DFT results

formula, symmetry, system, theory, remark, result, expt.
zirconium mononitride, P63/mmc, -, DFT-PBE, doubtful, mean Fermi velocity 5.681 10⁵ m/s, -
NiAl2, P-3m1, "+1.5% (0001) biaxial strain, out-of-plane dimension fixed", DFT (LDA), doubtful, mean Fermi velocity 5.751 10⁵ m/s, -
Li2CdPb, Fm-3m, same cell size and shape as Li2CdSb, DFT (LDA), doubtful, mean Fermi velocity 10.64 10⁵ m/s, -
hexagonal close-packed magnesium metal, -, 6 GPa, revTPSS, -, mean Fermi velocity 9.752 10⁵ m/s, -
CuSiSb2, P4/mmm, 4 GPa, PW91+SOC, doubtful, mean Fermi velocity 9.623 10⁵ m/s, -
face-centered cubic zinc metal, -, -, DFT (LDA), doubtful, mean Fermi velocity 14.19 10⁵ m/s, -
AgCuAu, I4mm, -, DFT-PBEsol, doubtful, mean Fermi velocity 10.45 10⁵ m/s, -
barium monosilicide, Cmcm, 1.5 GPa, DFT-r2SCAN, doubtful, mean Fermi velocity 3.253 10⁵ m/s, -
Mn2PBr, R3m, -, DFT-r2SCAN, -, mean Fermi velocity 2.352 10⁵ m/s; largest spin moment on one atom 3.700 μB, -
VSSe, P3m1, -, DFT (LDA), -, mean Fermi velocity 2.942 10⁵ m/s, -
NiCu, C2/m, "+2.4% [010] uniaxial strain, lateral dimensions fixed", DFT (LDA), -, "mean Fermi velocity 2.319 10⁵ m/s; energy relative to the unstrained cell 5.935 meV/atom; uniaxial stress, positive in tension 7.579 GPa", -
barium monogermanide, Cmcm, +1% [001] uniaxial strain, DFT-PBEsol, doubtful, mean Fermi velocity 3.135 10⁵ m/s, -
TaVC2, P-6m2, +2% [0001] uniaxial strain, DFT-PBE, doubtful, mean Fermi velocity 3.276 10⁵ m/s, -
AuCu3-type YIn3, -, -, vdW-DF-cx, doubtful, mean Fermi velocity 6.547 10⁵ m/s, -
PdCoOS, R3m, -, DFT-PBEsol, -, mean Fermi velocity 2.601 10⁵ m/s, -
CsCl-type lithium auride, Pm-3m, -, DFT-PBEsol, doubtful, mean Fermi velocity 9.332 10⁵ m/s, -
Heusler MnFe2Al, Fm-3m, +1.6% [110] uniaxial strain, DFT-PBEsol, not the ground state, "mean Fermi velocity 1.199 10⁵ m/s; largest spin moment on one atom 2.219 μB; energy relative to the unstrained cell 3.117 meV/atom; uniaxial stress, positive in tension 5.684 GPa", -
europium(II) oxide, Fm-3m, -1% [111] uniaxial strain, DFT-PBE, -, "mean Fermi velocity 1.367 10⁵ m/s; largest spin moment on one atom 6.570 μB; energy relative to the unstrained cell 0.863 meV/atom; uniaxial stress, positive in tension -1.427 GPa", "unstrained EuO (rock salt, Fm-3m): ordered moment = 6.9 μB (for Eu)"
Heusler FeCo2In, Fm-3m, -, DFT-PBE, -, mean Fermi velocity 5.805 10⁵ m/s; largest spin moment on one atom 2.821 μB, -
alpha′-Ag3In, Pm-3m, -, DFT (LDA), doubtful, mean Fermi velocity 12.84 10⁵ m/s, -
AuTlAsCl, P3m1, 3 GPa, optB88-vdW, doubtful, mean Fermi velocity 3.043 10⁵ m/s, -
L10 AuCu, -, 3 GPa, DFT-PBE, doubtful, mean Fermi velocity 10.97 10⁵ m/s, -
SiPb, Pm-3m, -, PW91, doubtful, mean Fermi velocity 11.89 10⁵ m/s; energy relative to the I-4m2 structure 37.87 meV/atom, -
L12 LuAl3, Pm-3m, -, DFT-PBEsol, doubtful, mean Fermi velocity 7.076 10⁵ m/s, -
antifluorite dimagnesium plumbide, -, -, vdW-DF2, -, mean Fermi velocity 6.406 10⁵ m/s, -
TiCoAgAl, P4mm, -, DFT-PBEsol, doubtful, mean Fermi velocity 2.487 10⁵ m/s, -
L12 PtNi3, -, 8 GPa, DFT-PBEsol, doubtful, mean Fermi velocity 2.294 10⁵ m/s, -
VMoN2, P4/mmm, 6 GPa, revTPSS, doubtful, mean Fermi velocity 3.933 10⁵ m/s; largest spin moment on one atom 0.808 μB, -
Co2BeGa, Fm-3m, -, DFT (LDA), -, mean Fermi velocity 4.058 10⁵ m/s, -
PdAgCuIn, P3m1, -, DFT (LDA), doubtful, mean Fermi velocity 7.447 10⁵ m/s, -
CaHoPd2, Fm-3m, +1.5% equibiaxial strain in (001), DFT-PBE, not the ground state, mean Fermi velocity 0.393 10⁵ m/s; spin polarisation near the Fermi level -95.34 %; largest spin moment on one atom 3.592 μB, -
manganese(II) telluride, P63/mmc, shear strain of +2.25% between the [0001] and [1-100] directions, DFT-PBEsol, -, mean Fermi velocity 3.309 10⁵ m/s; largest spin moment on one atom 3.743 μB; energy relative to the unstrained cell 1.062 meV/atom; shear stress 0.721 GPa, "unstrained MnTe (NiAs type, P63/mmc): ordered moment = 5 μB (for Mn)"